[EAM (force field)] intermetallic Co4Pd5Ni4 in I4/m, No. 87: volume = 12.7 Å³/atom
[rMS-RPBEl] intermetallic Ca2AgGa3Al4 in C222, No. 21, Ge dopant on a Ga site (GeGa) (4-fold site), on 1 of 9 sublattice sites: density of states within about 0.4 eV of the Fermi level = 0.266 states/eV per atom
[MACE-MPA-0 (machine-learned potential)] intermetallic CrMn2Co (110) in P4/mmm, No. 123, 6.0-Å-thick slab: surface energy = 2.15 J/m2
[PBEsol] intermetallic Co2Pd2Ni in I4mm, No. 107: volume = 12.2 Å³/atom
[HSE06] HfSnGe2O8 in Cmmm, (010) surface, 9.9 Å film: theoretical band gap = 3.26 eV
[PET-OMat-S (machine-learned potential)] Y3PdZn3Si2 in P-62m (remark: without LO-TO splitting): highest zone-center phonon = 286 cm-1
[LDA] Ga2Al4N5As in Cm, neutral Al-on-Ga antisite (next to 4 N), 24-atom cell: density of states within about 0.4 eV of the Fermi level = 0.042 states/eV per atom
[PBEsol] intermetallic Mg2PtSn (0001) in P63/mmc, No. 194, 4.2-Å-thick slab (remark: doubtful): work function = 2.71 eV
[PBEsol] BaPb3, (0001) film, about 14 Å thick, with Sb for the outermost Pb: density of states within about 0.2 eV of the Fermi level = 0.601 states/eV per atom
[PBEsol] yttrium nitride Y4N3 in R-3m, No. 166: theoretical band gap = 0.00 eV
[PBEsol] hafnium cobalt nickel silicide Hf3Co2NiSi3 in P3m1, No. 156: bulk modulus = 154 GPa
[r²SCAN] intermetallic Sr2Ca6IrPd in Fm-3m, No. 225, neutral antisite Sr on the Ca sublattice (SrCa), 40-atom host supercell: density of states within about 0.4 eV of the Fermi level = 0.689 states/eV per atom